reaction SiN(CH3)2(a) → N(CH3)2(a) + Si(a) on δ-Ni2Si(100), Ni termination, b < a < c axis convention; harmonic transition-state theory on rev-vdW-DF2 (remark: this method missed its lab check on barriers; the surface itself rearranges); log10(k_rev/s⁻¹) at 300 °C, per site at unit coverages: 6.9
dissociation of PFCl2⁻ into PCl2⁻ and F in the gas phase; ωB97M-V//ωB97X-D3(BJ) (remark: not checked against measurements); dissociation energy (T = 0 K): 4.50 eV
amorphous Ta2O5 with 4.7 OH per nm², reaction SiMe3(NMe2) → SiMe3* + NMe2* (SiMe3(NMe2) = (dimethylamino)trimethylsilane), 1.27 nm² cell; r2SCAN+rVV10 (remark: this method missed its lab check on barriers; one patch of a glass that a learned potential made; the slab has a lower form); activation energy Ea referenced to the adsorbed state: 0.83 eV; transition-state level, with the zero of energy at the separated reactants: -0.51 eV
reaction Co(acac)2* + H* → Co(acac)* + Hacac* on Co/Si-terminated CoSi(100), Hacac: acetylacetone (enol), acac: acetylacetonate; r2SCAN+rVV10//rev-vdW-DF2 (remark: this method puts whole depositions too far uphill; the energy of spin polarization is rev-vdW-DF2's; the slab's lower magnetic state isn't used); surface reaction energy ΔE, each adsorbate in its own cell: -0.14 eV
SiH4 adsorbed on H-terminated Si(111), with one H on each top Si atom, not dissociated, surface concentration 0.87E14 cm-2; r2SCAN+rVV10; nearest nonbonded approach of adsorbate Si to surface H: 2.97 Å; largest change in Si-H bond length on adsorption: 0.002 Å
A-type La2O3, H interstitial, charge 0, spin 1/2, about D3d symmetry, nucleus: La with 7 O at 2.37 to 2.74 Å and 1 H at 2.74 Å, 2.74 Å from the atom with the most spin, mean of 6 alike; HSE06 hybrid DFT (remark: this charge is never the stable one); spin density integrated over the atom's Voronoi cell: -0.004 electrons; atomic d spin population ρd (PAW sphere): -0.004 electrons
gaseous RhOF, name: fluorooxorhodium; ωB97X-D3(BJ); harm. freq. (mode 1/4, ascending): 134 cm-1; harm. freq. (mode 2/4, ascending): 137 cm-1; harm. freq. (mode 3/4, ascending): 600 cm-1; harm. freq. (mode 4/4, ascending): 958 cm-1
gas-phase dissociative electron attachment e⁻ + TeH(NEtMe) → TeH⁻ + NEtMe; CCSD(T)//ωB97X-D3(BJ) (remark: not checked against measurements); thermodynamic threshold energy at 0 K: -0.31 eV
a free-standing (011) film of 8 cation layers cut from monoclinic (P21/c) Hf0.5Zr0.5O2, Hf and Zr in alternate planes, with 3 × (O replaced by 2 F) on each face per 38 Å² cell; r2SCAN on r2SCAN+rVV10 geometries (remark: not checked against measurements); specific surface energy (mean of both faces, relative to the crystal and free HF and H2O at 0 K): -0.89 J m⁻²; E − E_ref (ref.: bulk monoclinic P21/c with isolated HF and H2O at 0 K): -260.0 meV per cation; reaction energy relative to the bare film per O replaced by 2 F, consuming HF and releasing H2O (negative if favorable): -1.996 eV; absolute electrostatic potential energy difference between the vacuum regions on either side of the slab: 0.06 eV
dissociative ionization of gas-phase HCNH by electron impact to give HCN⁺ + H + 2e⁻, parent molecule: iminomethyl radical; PBE0-D3(BJ)//ωB97X-D3(BJ) (remark: not checked against measurements); thermodynamic threshold energy at 0 K: 14.36 eV
a-InGaZnO4 with a surface OH coverage of 6.9 per nm², reaction [C4H9S]* + Ru(EtCp)2 → EtCp* + [C4H9S]Ru(EtCp) (Ru(EtCp)2 = bis(ethylcyclopentadienyl)ruthenium) at a full inhibitor layer of butanethiol (bound by BuSH + OH* → C4H9S* + H2O; 5.2 per nm²), surface cell area 1.16 nm², p = 10 Pa; transition-state theory on r2SCAN+rVV10 (remark: not checked against measurements; from a constrained structure, not a true saddle; one patch of a glass that a learned potential made; the slab has a lower form; with estimated vibrations); Arrhenius Ea of the reaction from the adsorbed state at 250 °C: 3.42 eV; log10 of the attempt frequency for reaction from the adsorbed state in s⁻¹ at 250 °C: 12.7; log10 of the surface reaction rate constant relative to the adsorbed state, k in s⁻¹, T = 250 °C: -20.3; log10 of the reaction probability at 250 °C: -32.9
β-Si3N4(0001) surface with 6.0 NH2 and 6.0 NH groups per nm², C atom (in C8H11O2Si; bonded to 3 H and O; one of 2 alike) of the adsorbed product of the step N-H* + SiPh(OMe)3 → N-SiPh(OMe)2* + MeOH, adsorption density 0.67 nm⁻²; r2SCAN ΔSCF on r2SCAN+rVV10 geometries (remark: not checked against measurements; the product may have lower forms); core-level C 1s binding-energy shift (relative to C bonded to 3 H and O in gaseous SiPh(OMe)3): -1.49 eV; initial-state part of the C 1s shift (relative to C bonded to 3 H and O in gaseous SiPh(OMe)3): -0.44 eV; final-state (screening) part of the C 1s shift (relative to C bonded to 3 H and O in gaseous SiPh(OMe)3): -1.05 eV